First-principles data

When a neutral missing Zr atom in ZrV4Mo (F-43m) (calculated in a cell of 24 atoms) is calculated with vdW-DF3-opt2, the N(E) within ~0.4 eV of EF is 1.396 states/eV per atom.

When Sb substituting for Ge in La2Ni4GeP3 (P-4m2) (1 in every 4 substituted) is calculated with MS1, the N(E) within ~0.4 eV of EF is 0.504 states/eV per atom.